Simulation summary

[r2SCAN+rVV10] α-cristobalite SiO₂(101) with a trimethylsiloxy grafting density of 2.4 nm⁻² and 2.4 OH groups per nm², band of the antisymmetric deformation of CH3 bonded to Si (6 modes per cell) at the reacting site before the step O-H* + HfCl4 → O-HfCl3* + HCl, computational cell 1.6 nm² in area (remark: not checked against measurements; one of several forms of this termination): infrared intensity (per cell, field normal to the surface) = 4.4 km/mol